First-principles data

GGA-PBE gives Mg2Hg3Zn3S8 in P3m1 (+1% biaxial strain in the (0001) plane) a strain normal to the (0001) plane of -0.759 %. GGA-PBE gives rhombohedral Co4Ni2Rh in R3m (biaxially strained by +3% in the (0001) plane) a strain normal to the (0001) plane of -1.740 %. GGA-PBEsol gives rhombohedral ordered Sn0.2Si0.8 in R3m (biaxially strained by -0.75% in the (0001) plane) a strain normal to the (0001) plane of 0.389 %. r²SCAN predicts that trigonal ordered ZnS0.5Se0.5 in P3m1 (biaxially strained by +0.75% in the (0001) plane) has a strain normal to the (0001) plane of -0.400 %. r²SCAN predicts that trigonal AuCuSn2 in P3m1 (biaxially strained by -3.6% in the (0001) plane) has a strain normal to the (0001) plane of 3.050 %. GGA-PBEsol gives hexagonal Na3Sb in P63/mmc (biaxially strained by -0.8% in the (0001) plane) a strain normal to the (0001) plane of 0.153 %. GGA-PBEsol gives rhombohedral AsLiO3 in R-3c (biaxially strained by +1% in the (0001) plane) a strain normal to the (0001) plane of -0.295 %. GGA-PBE gives hexagonal GePt6Si2 in P-62m (biaxially strained by +2% in the (0001) plane) a strain normal to the (0001) plane of -3.212 %. GGA-PBEsol predicts that InAlO3 in P63/mmc (-1% biaxial strain in the (0001) plane) has a strain normal to the (0001) plane of 0.866 %. GGA-PBE predicts that rhombohedral GaInO3 in R-3 (biaxially strained by +2% in the (0001) plane) has a strain normal to the (0001) plane of -1.582 %. GGA-PBE gives rhombohedral Co8TaTi2W in R3m (biaxially strained by -1% in the (0001) plane) a strain normal to the (0001) plane of 0.675 %. GGA-PBEsol predicts that EuPbSeTe in R3m (+0.75% biaxial strain in the (0001) plane) has a strain normal to the (0001) plane of -0.837 %. GGA-PBEsol predicts that hexagonal CrMo3N4 in P-6m2 (biaxially strained by +1.6% in the (0001) plane) has a strain normal to the (0001) plane of -0.841 %. GGA-PBE gives R8 Ge in R-3 (+0.8% biaxial strain in the (0001) plane) a strain normal to the (0001) plane of -0.506 %. GGA-PBEsol predicts that rhombohedral ordered Ga0.5Al0.5P in R3m (biaxially strained by -3.6% in the (0001) plane) has a strain normal to the (0001) plane of 1.952 %. GGA-PBEsol predicts that trigonal Ni2RuSi6 in P-3m1 (biaxially strained by +1.6% in the (0001) plane) has a strain normal to the (0001) plane of -1.082 %. GGA-PBEsol gives trigonal AlCaF6Li in P-31c (biaxially strained by -1.5% in the (0001) plane) a strain normal to the (0001) plane of 1.493 %. PBE+D3(BJ) gives trigonal SSe7SnW3 in P3m1 (biaxially strained by -0.8% in the (0001) plane) a strain normal to the (0001) plane of 0.294 %. GGA-PBE predicts that rhombohedral ordered Hf0.6Zr0.4N in R-3m (biaxially strained by +1% in the (0001) plane) has a strain normal to the (0001) plane of -0.875 %. GGA-PBEsol gives Ba2LaTaO6 in R-3 (+1% biaxial strain in the (0001) plane) a strain normal to the (0001) plane of -0.969 %. PBE+D3(BJ) gives trigonal ReSSe in P-3m1 (biaxially strained by +2% in the (0001) plane) a strain normal to the (0001) plane of -1.841 %. r2SCAN+D3(BJ) predicts that hexagonal NbReS2Se2 in P-6m2 (biaxially strained by -3% in the (0001) plane) has a strain normal to the (0001) plane of 0.371 %. GGA-PBEsol gives AlBN2 in P3m1 (-1.5% biaxial strain in the (0001) plane) a strain normal to the (0001) plane of 0.526 %. GGA-PBEsol gives α-Co in P63/mmc (biaxially strained by -1.6% in the (0001) plane) a strain normal to the (0001) plane of 0.878 %. DFT-LDA predicts that rhombohedral ordered Ga0.5Al1.5O3 in R3 (biaxially strained by -1.5% in the (0001) plane) has a strain normal to the (0001) plane of 0.886 %. GGA-PBE predicts that β-N4Si3 (biaxially strained by +1.5% in the (0001) plane) has a strain normal to the (0001) plane of -0.542 %. GGA-PBEsol predicts that trigonal C3Hf3Mo2N3W in P31m (biaxially strained by +1% in the (0001) plane) has a strain normal to the (0001) plane of -0.297 %. GGA-PBE gives rhombohedral F3N3Ni2Ti2 in R3 (biaxially strained by +1% in the (0001) plane) a strain normal to the (0001) plane of -0.851 %. GGA-PBE gives Ti3Ta3Al2C4 in P-3m1 (-1.2% biaxial strain in the (0001) plane) a strain normal to the (0001) plane of 0.710 %. GGA-PBEsol predicts that trigonal ordered CdSe0.5Te0.5 in P3m1 (biaxially strained by -1.5% in the (0001) plane) has a strain normal to the (0001) plane of 1.268 %. GGA-PBE predicts that VHfTaC3 in P3m1 (+1% biaxial strain in the (0001) plane) has a strain normal to the (0001) plane of -0.609 %. PBE+D3(BJ) predicts that trigonal NbSeTe in P3m1 (biaxially strained by -2.4% in the (0001) plane) has a strain normal to the (0001) plane of 1.510 %.